Computed values

Calculations on a 2D slab of SnMoS4 with rSCAN yield a computed band gap E_g of 0.0 eV.